CuRuO4 (space group Pnc2) was studied in r2SCAN, where its B0 equals 191 GPa.